According to a learned potential, on a structure that the potential relaxed and DFT didn't, NiSe (P63/mmc) has a V$_{MLIP}$ (MLIP-relaxed geometry, not DFT-relaxed) of 15.10 Å^3/atom, an energy of formation ΔE$_f$ from a machine-learned interatomic potential at the geometry optimized with that potential rather than DFT of -0.345 eV atom⁻¹ and a MLIP energy above competing phases (MLIP-relaxed structure, no DFT relaxation) of 40 meV atom⁻¹. Experimentally, NiSe (phase not stated) has a formation enthalpy of -74.893 kJ/mol.

At the a learned potential, on a structure that the potential relaxed and DFT didn't level, Cs$_2$SrBi$_2$O$_7$ (No. 5) shows a V$_{MLIP}$ (MLIP-relaxed geometry, not DFT-relaxed) of 20.78 Å^3/atom, an energy of formation ΔE$_f$ from a machine-learned interatomic potential at the geometry optimized with that potential rather than DFT of -1.487 eV atom⁻¹ and a MLIP energy above competing phases (MLIP-relaxed structure, no DFT relaxation) of 102 meV atom⁻¹.

At the a learned potential, on a structure that the potential relaxed and DFT didn't level, TaWCo$_4$B$_2$ (No. 11) shows a V$_{MLIP}$ (MLIP-relaxed geometry, not DFT-relaxed) of 10.38 Å^3/atom, an energy of formation ΔE$_f$ from a machine-learned interatomic potential at the geometry optimized with that potential rather than DFT of -0.352 eV atom⁻¹ and a MLIP energy above competing phases (MLIP-relaxed structure, no DFT relaxation) of 24 meV atom⁻¹.

According to a learned potential, on a structure that the potential relaxed and DFT didn't, ordered Na$_2$Hg$_{0.5}$Zn$_{0.5}$O$_2$ (No. 123) has a V$_{MLIP}$ (MLIP-relaxed geometry, not DFT-relaxed) of 14.76 Å^3/atom, an energy of formation ΔE$_f$ from a machine-learned interatomic potential at the geometry optimized with that potential rather than DFT of -1.377 eV atom⁻¹ and a MLIP energy above competing phases (MLIP-relaxed structure, no DFT relaxation) of 59 meV atom⁻¹.

At the a learned potential, on a structure that the potential relaxed and DFT didn't level, ordered Na$_{0.5}$Li$_{1.5}$HgO$_2$ (No. 6) shows a V$_{MLIP}$ (MLIP-relaxed geometry, not DFT-relaxed) of 14.11 Å^3/atom, an energy of formation ΔE$_f$ from a machine-learned interatomic potential at the geometry optimized with that potential rather than DFT of -1.429 eV atom⁻¹ and a MLIP energy above competing phases (MLIP-relaxed structure, no DFT relaxation) of 39 meV atom⁻¹.

At the a learned potential, on a structure that the potential relaxed and DFT didn't level, LiPtBi (No. 194) shows a V$_{MLIP}$ (MLIP-relaxed geometry, not DFT-relaxed) of 18.81 Å^3/atom, an energy of formation ΔE$_f$ from a machine-learned interatomic potential at the geometry optimized with that potential rather than DFT of -0.367 eV atom⁻¹ and a MLIP energy above competing phases (MLIP-relaxed structure, no DFT relaxation) of 59 meV atom⁻¹.

According to a learned potential, on a structure that the potential relaxed and DFT didn't, LuCoNiTl (Pmma) has a V$_{MLIP}$ (MLIP-relaxed geometry, not DFT-relaxed) of 17.16 Å^3/atom, an energy of formation ΔE$_f$ from a machine-learned interatomic potential at the geometry optimized with that potential rather than DFT of -0.238 eV atom⁻¹ and a MLIP energy above competing phases (MLIP-relaxed structure, no DFT relaxation) of 90 meV atom⁻¹.

According to a learned potential, on a structure that the potential relaxed and DFT didn't, Mg$_2$HBO$_4$ (No. 5) has a V$_{MLIP}$ (MLIP-relaxed geometry, not DFT-relaxed) of 14.03 Å^3/atom, an energy of formation ΔE$_f$ from a machine-learned interatomic potential at the geometry optimized with that potential rather than DFT of -2.614 eV atom⁻¹ and a MLIP energy above competing phases (MLIP-relaxed structure, no DFT relaxation) of 83 meV atom⁻¹.

According to a learned potential, on a structure that the potential relaxed and DFT didn't, Ru5Si6 (P21) has a V$_{MLIP}$ (MLIP-relaxed geometry, not DFT-relaxed) of 13.57 Å^3/atom, an energy of formation ΔE$_f$ from a machine-learned interatomic potential at the geometry optimized with that potential rather than DFT of -0.525 eV atom⁻¹ and a MLIP energy above competing phases (MLIP-relaxed structure, no DFT relaxation) of 117 meV atom⁻¹.

According to a learned potential, on a structure that the potential relaxed and DFT didn't, Ba$_2$Fe$_3$Co$_5$Sn$_6$Sb$_{18}$ (No. 148) has a V$_{MLIP}$ (MLIP-relaxed geometry, not DFT-relaxed) of 22.63 Å^3/atom, an energy of formation ΔE$_f$ from a machine-learned interatomic potential at the geometry optimized with that potential rather than DFT of -0.257 eV atom⁻¹ and a MLIP energy above competing phases (MLIP-relaxed structure, no DFT relaxation) of 31 meV atom⁻¹.

At the a learned potential, on a structure that the potential relaxed and DFT didn't level, ScSi (No. 63) shows a V$_{MLIP}$ (MLIP-relaxed geometry, not DFT-relaxed) of 17.85 Å^3/atom, an energy of formation ΔE$_f$ from a machine-learned interatomic potential at the geometry optimized with that potential rather than DFT of -0.783 eV atom⁻¹ and a MLIP energy above competing phases (MLIP-relaxed structure, no DFT relaxation) of 38 meV atom⁻¹.

At the a learned potential, on a structure that the potential relaxed and DFT didn't level, Sr$_7$V$_8$O$_{24}$ (No. 221) shows a V$_{MLIP}$ (MLIP-relaxed geometry, not DFT-relaxed) of 11.22 Å^3/atom, an energy of formation ΔE$_f$ from a machine-learned interatomic potential at the geometry optimized with that potential rather than DFT of -2.909 eV atom⁻¹ and a MLIP energy above competing phases (MLIP-relaxed structure, no DFT relaxation) of 57 meV atom⁻¹.

According to a learned potential, on a structure that the potential relaxed and DFT didn't, V$_7$Co$_5$H$_{10}$ (No. 123) has a V$_{MLIP}$ (MLIP-relaxed geometry, not DFT-relaxed) of 7.91 Å^3/atom, an energy of formation ΔE$_f$ from a machine-learned interatomic potential at the geometry optimized with that potential rather than DFT of -0.113 eV atom⁻¹ and a MLIP energy above competing phases (MLIP-relaxed structure, no DFT relaxation) of 76 meV atom⁻¹.

According to a learned potential, on a structure that the potential relaxed and DFT didn't, HB3O5 (P21) has a V$_{MLIP}$ (MLIP-relaxed geometry, not DFT-relaxed) of 6.81 Å^3/atom, an energy of formation ΔE$_f$ from a machine-learned interatomic potential at the geometry optimized with that potential rather than DFT of -2.373 eV atom⁻¹ and a MLIP energy above competing phases (MLIP-relaxed structure, no DFT relaxation) of 62 meV atom⁻¹.

At the a learned potential, on a structure that the potential relaxed and DFT didn't level, CoMnSe$_3$ (No. 146) shows a V$_{MLIP}$ (MLIP-relaxed geometry, not DFT-relaxed) of 18.40 Å^3/atom, an energy of formation ΔE$_f$ from a machine-learned interatomic potential at the geometry optimized with that potential rather than DFT of -0.534 eV atom⁻¹ and a MLIP energy above competing phases (MLIP-relaxed structure, no DFT relaxation) of 93 meV atom⁻¹.

At the a learned potential, on a structure that the potential relaxed and DFT didn't level, Co$_4$Ge (No. 87) shows a V$_{MLIP}$ (MLIP-relaxed geometry, not DFT-relaxed) of 11.15 Å^3/atom, an energy of formation ΔE$_f$ from a machine-learned interatomic potential at the geometry optimized with that potential rather than DFT of -0.069 eV atom⁻¹ and a MLIP energy above competing phases (MLIP-relaxed structure, no DFT relaxation) of 36 meV atom⁻¹.

According to a learned potential, on a structure that the potential relaxed and DFT didn't, YBeH$_2$BO$_5$ (No. 7) has a V$_{MLIP}$ (MLIP-relaxed geometry, not DFT-relaxed) of 8.20 Å^3/atom, an energy of formation ΔE$_f$ from a machine-learned interatomic potential at the geometry optimized with that potential rather than DFT of -2.685 eV atom⁻¹ and a MLIP energy above competing phases (MLIP-relaxed structure, no DFT relaxation) of 41 meV atom⁻¹.

According to a learned potential, on a structure that the potential relaxed and DFT didn't, K2Nb3AsO11 (P1) has a V$_{MLIP}$ (MLIP-relaxed geometry, not DFT-relaxed) of 11.71 Å^3/atom, an energy of formation ΔE$_f$ from a machine-learned interatomic potential at the geometry optimized with that potential rather than DFT of -2.484 eV atom⁻¹ and a MLIP energy above competing phases (MLIP-relaxed structure, no DFT relaxation) of 57 meV atom⁻¹.

At the a learned potential, on a structure that the potential relaxed and DFT didn't level, Li$_7$AsO$_2$ (No. 38) shows a V$_{MLIP}$ (MLIP-relaxed geometry, not DFT-relaxed) of 11.59 Å^3/atom, an energy of formation ΔE$_f$ from a machine-learned interatomic potential at the geometry optimized with that potential rather than DFT of -1.526 eV atom⁻¹ and a MLIP energy above competing phases (MLIP-relaxed structure, no DFT relaxation) of 60 meV atom⁻¹.

According to a learned potential, on a structure that the potential relaxed and DFT didn't, GaAl2Te4 (C2/m) has a V$_{MLIP}$ (MLIP-relaxed geometry, not DFT-relaxed) of 36.58 Å^3/atom, an energy of formation ΔE$_f$ from a machine-learned interatomic potential at the geometry optimized with that potential rather than DFT of -0.317 eV atom⁻¹ and a MLIP energy above competing phases (MLIP-relaxed structure, no DFT relaxation) of 215 meV atom⁻¹.

At the a learned potential, on a structure that the potential relaxed and DFT didn't level, FePd$_2$B$_2$ (No. 139) shows a V$_{MLIP}$ (MLIP-relaxed geometry, not DFT-relaxed) of 11.30 Å^3/atom, an energy of formation ΔE$_f$ from a machine-learned interatomic potential at the geometry optimized with that potential rather than DFT of 0.137 eV atom⁻¹ and a MLIP energy above competing phases (MLIP-relaxed structure, no DFT relaxation) of 420 meV atom⁻¹.

According to a learned potential, on a structure that the potential relaxed and DFT didn't, MoMn$_2$C (No. 62) has a V$_{MLIP}$ (MLIP-relaxed geometry, not DFT-relaxed) of 10.44 Å^3/atom, an energy of formation ΔE$_f$ from a machine-learned interatomic potential at the geometry optimized with that potential rather than DFT of 0.013 eV atom⁻¹ and a MLIP energy above competing phases (MLIP-relaxed structure, no DFT relaxation) of 106 meV atom⁻¹.

At the a learned potential, on a structure that the potential relaxed and DFT didn't level, Li5AsO (Pnma) shows a V$_{MLIP}$ (MLIP-relaxed geometry, not DFT-relaxed) of 12.06 Å^3/atom, an energy of formation ΔE$_f$ from a machine-learned interatomic potential at the geometry optimized with that potential rather than DFT of -1.335 eV atom⁻¹ and a MLIP energy above competing phases (MLIP-relaxed structure, no DFT relaxation) of 34 meV atom⁻¹.

At the a learned potential, on a structure that the potential relaxed and DFT didn't level, Cu2Fe2WS5 (P2/c) shows a V$_{MLIP}$ (MLIP-relaxed geometry, not DFT-relaxed) of 18.37 Å^3/atom, an energy of formation ΔE$_f$ from a machine-learned interatomic potential at the geometry optimized with that potential rather than DFT of -0.368 eV atom⁻¹ and a MLIP energy above competing phases (MLIP-relaxed structure, no DFT relaxation) of 174 meV atom⁻¹.